Computed values

compound  space group  system  method  result
KBiS2  R-3m  -  r2SCAN+rVV10 shifted to the HSE06 gap  refractive index at 589 nm (across c) 3.14; refractive index at 589 nm (along c) 2.78
rhombohedral Eu₆IO₁₂  R3̄  Eu-151 Mossbauer data  r2SCAN  isomer shift against EuF3 (Eu) -1.0 mm/s